Computed values

With LDA, we obtain for a sheet of ZrSnS2Se2 (-0.5% in-plane biaxial strain) a density of states within about 0.4 eV of the Fermi energy of 0.185 states/eV per atom.
With HSE12s, we obtain for a Bi dopant on a Sn site (BiSn) in Ba2Zn2GeSn in P-6m2 (1-in-4 replacement) a density of states within about 0.4 eV of the Fermi energy of 0.343 states/eV per atom.
With rev-vdW-DF2, we obtain for a La dopant on an Y site (LaY) (next to 3 S and 3 Se) in Y8CSe3S4 in R-3m (1-in-16 replacement) a density of states within about 0.4 eV of the Fermi energy of 0.348 states/eV per atom.
With r2SCAN+rVV10, we obtain for a Ga dopant on a Sn site (GaSn) in L12 Pt3Sn in Pm-3m (1-in-8 replacement) a density of states within about 0.4 eV of the Fermi energy of 0.348 states/eV per atom.
Calculations on a neutral B interstitial in Sr2MnFeO6 in P4/mmm (40-atom cell) with OFR2 yield a density of states within about 0.4 eV of the Fermi energy of 0.229 states/eV per atom, an electron spin polarization in an energy window around EF of -20.93 %, a net spin magnetisation per cell of 27.88 μB and a highest spin moment of any atom of 3.206 μB.
Calculations on a neutral Sr vacancy in Ba8Sr2Ca in P-1 (33-atom cell) with vdW-DF3-opt1 yield a density of states within about 0.4 eV of the Fermi energy of 1.599 states/eV per atom.
Calculations on an As dopant on a S site (AsS) in Cs2WSBr5 in I4mm (1-in-4 replacement) with r²SCAN (remark: doubtful: the average over energy may be far from the value at the Fermi level itself, and can even change the other way) yield a density of states within about 0.4 eV of the Fermi energy of 0.305 states/eV per atom.
Calculations on InGa2Al2As5 in Cm with r²SCAN yield a density of states within about 0.4 eV of the Fermi energy of 0.431 states/eV per atom.
Calculations on Si substituting for Ga in Mg5GaSn in P4/mmm (1 in 8) with LDA (remark: doubtful) yield a density of states within about 0.4 eV of the Fermi energy of 0.281 states/eV per atom.
Calculations on a neutral Ir vacancy defect (VIr) (site 3 of 3) in Y2Ir4Ge3Si in P-4m2 (simulation box of 30 atoms) with r2SCAN+SOC yield a density of states within about 0.4 eV of the Fermi energy of 0.396 states/eV per atom.
Calculations on Ag9In4 in P-43m with PBEsol yield a density of states within about 0.4 eV of the Fermi energy of 0.216 states/eV per atom.
Calculations on a W dopant on a Sc site (WSc) (site 2 of 3) in Sc3Se2 in Pnma (1-in-24 replacement) with r2SCAN+SOC yield a density of states within about 0.4 eV of the Fermi energy of 0.571 states/eV per atom.
With optB88-vdW, we obtain for a neutral interstitial H atom (H_i) in Ba3Pd4Au4 in I-42m (simulation box of 33 atoms) a density of states within about 0.4 eV of the Fermi energy of 0.222 states/eV per atom.
With r2SCAN+rVV10, we obtain for a Ni dopant on a Pt site (NiPt) in TiTaPtAl3 in Amm2 (1-in-6 replacement) a density of states within about 0.4 eV of the Fermi energy of 0.459 states/eV per atom.
Calculations on a neutral O vacancy defect (VO) (3-fold site) in La2ScPdO6 in C2/m (simulation box of 30 atoms) with HSE06 (remark: doubtful: the average over energy may be far from the value at the Fermi level itself, and can even change the other way) yield a density of states within about 0.4 eV of the Fermi energy of 0.174 states/eV per atom.
With r2SCAN+SOC, we obtain for Zr5C4N in C2/m a density of states within about 0.4 eV of the Fermi energy of 0.161 states/eV per atom.